With r2SCAN meta-GGA, we obtain for La6YIn (No. 123) an elastic constant (C11) of 45.1 GPa, an elastic constant (C12) of 19.3 GPa, an elastic constant (C13) of 22.0 GPa, an elastic constant (C33) of 48.7 GPa, an elastic constant (C44) of 25.1 GPa and an elastic constant (C66) of 23.8 GPa.